Simulation summary

BEEF-vdW predicts that LaCu2SnSb [P4/nmm] has a DOS within ~0.2 eV of EF of 0.165 states/eV per atom.
HSE06 gives Ba₄CaTe₅ [#166] a lattice parameter a of 4.884 Å, a c of 59.94 Å, a ρ of 4.937 g/cc, a ⟨dNN⟩ of 3.437 Å and a minimum distance between any two atoms of 3.294 Å.
rSCAN predicts that O₁₂W₄Zr [#139] has a DOS within ~0.4 eV of EF of 0.262 states/eV per atom.
PBEsol+D3(BJ) gives Cd substituting for Al (4-fold site) in MgInAlO4 [Cm] (1 in 4) a net spin magnetization integrated over the cell of 0.935 μ_B and a largest single-site spin moment (m_max) of 0.123 μ_B.
r²SCAN predicts that a Zr(Bi) center (site 2 of 2) in beta-BiO₄Ta (1/4 substitution) has a substitution energy E_sub of -4.23 eV.
r²SCAN gives a Hᵢ⁰ center in CaCu₄Mg₈ [#12] (calculated in a cell of 26 atoms) a largest displacement of a host atom of 0.082 Å.
PBEsol predicts that the (100) surface plane of Cl₅Cs₂FIr [#107] (slab thickness = 14.2 Å) has a work function φ of 5.85 eV.
HSE06 gives the (010) surface plane of As₂Ga₅P₃ [#8] (slab thickness = 3.9 Å) a computed minimum direct band gap of 2.664 eV. Measurements on GaP0.6As0.4 (alloy, F-43m) find a smallest direct gap of 2.16 eV (polycrystal, 1e+17 carriers per cm³, 300 K, electroreflectance).
r2SCAN+D3(BJ) gives a Lu(Y)⁰ center (site 2 of 3) in La₂LuO₉Y₃ [#156] (45-atom cell, μi = μi(pure element)) (remark: doubtful: it includes the strain energy of another functional's geometry) an E_form of 0.24 eV.
r2SCAN+SOC gives a P(Se) center (site 1 of 3) in SSc₄Se₅ [#12] (1/15 substitution) a DOS within ~0.4 eV of EF of 0.183 states/eV per atom.
PBEsol gives Al₃PtTaTi [#38] an average volume per atom of 15.4 Å³ per atom.
r²SCAN predicts that NiPdTl₁₂ [#139] has a formation enthalpy of 0.05 eV atom⁻¹.
BEEF-vdW predicts that an Al(Si) center (site 1 of 4) in C₆MoSi₄W [#156] (1/16 substitution) (remark: doubtful: it includes the strain energy of another functional's geometry) has a substitution energy E_sub of 0.43 eV.
rMS-RPBEl gives Rh₅W [#189] (remark: doubtful: it includes the strain energy of another functional's geometry) a formation enthalpy of -0.19 eV atom⁻¹.
PBEsol gives Mn substituting for W in W2B [I4/mcm] (6.25% Mn) a lattice parameter a of 5.518 Å, a c of 4.715 Å, an average distance from the impurity site to the 15 nearest atoms of 2.710 Å and a volumetric strain based on volume per atom of -1.409 %.
PET-OMat-S (machine-learned potential) predicts that the (001) surface plane of CoNi₅Pd₂ [#71] (slab thickness = 7.5 Å) has a surface energy per unit area of 2.27 J/m2.
mBEEF gives a Pb(Mo) center in Mo₃Ni [#223] (1/24 substitution) (remark: doubtful: it includes the strain energy of another functional's geometry) a substitution energy E_sub of 1.98 eV.
PBEsol predicts that LaRh₄Sb₃Sr₂ [#21] has a lattice parameter a of 6.426 Å, a b-axis lattice constant of 6.441 Å and a c of 10.94 Å.
SCAN predicts that a V(Au)⁰ center in AgAl₂AuO₄ [#187] (calculated in a cell of 32 atoms) has a computed largest eigenvalue gap in the neighborhood of the Fermi level of 1.148 eV and a computed energy of the lowest unoccupied state relative to the highest occupied state of 0.000 eV.
HSE06 gives FeNbO₆Ta [#8] a largest single-site spin moment (m_max) of 3.709 μ_B and an alloy formation enthalpy from the C2/m parent compounds FeNb₂O₆ and FeTa₂O₆ of -0.672 meV/atom.
r²SCAN gives ClCsI₂Pb [#31] (remark: doubtful) a hole conductivity effective mass (directional harmonic mean) of 1.333 mₑ.
HSE12s gives Hf2CrN3 [Immm] a computed energy gap of 0.00 eV.
PBEsol gives the (110) surface plane of CrGeMnV [#216] (slab thickness = 4.1 Å) (remark: doubtful) a surface energy per unit area of 2.31 J/m2.
r²SCAN gives a Hᵢ⁰ center in AlSi₂Ta₅ [#140] (32-atom cell, μi = μi(pure element)) an E_form of -0.48 eV.
LDA predicts that a V(Y)⁰ center (site 3 of 3) in O₄S₃Y₄ [#38] (33-atom cell, μi = μi(pure element)) (remark: doubtful: it includes the strain energy of another functional's geometry) has an E_form of 11.25 eV.
r²SCAN gives a neutral Pt vacancy (5-fold site) in La2Pt3InSi4 [P-4m2] (30-atom cell, from the pure elements) an E_form of 2.75 eV.
PBEsol predicts that BaIn₅Y₄ [#123] (remark: doubtful) has a DOS within ~0.2 eV of EF of 0.560 states/eV per atom.
r²SCAN gives the (100) surface of VPd5 [Cmmm] (7.7 Å film) a ⟨dNN⟩ of 2.615 Å, a separation of the film's two opposite outermost atomic planes of 5.838 Å and a minimum distance between any two atoms of 2.560 Å.
HSE06 predicts that a Mn(V) center in C₄MoTi₂V [#160] (1/4 substitution) has a DOS within ~0.4 eV of EF of 0.197 states/eV per atom, a spin polarisation near the Fermi level of 4.52 % and a largest single-site spin moment (m_max) of 3.104 μ_B.
vdW-DF-cx gives Cl substituting for Sn in antiperovskite Ca3SnO [Pm-3m] (1 in 7) a substitution energy E_sub of 1.10 eV.
PBEsol predicts that a Bi(Mg) center (site 3 of 3) in Cd₃Mg₃S₅Se [#6] (1/6 substitution) has a substitution energy E_sub of 3.85 eV.
HSE06 gives AuBaGa [#198] a DOS within ~0.4 eV of EF of 0.305 states/eV per atom.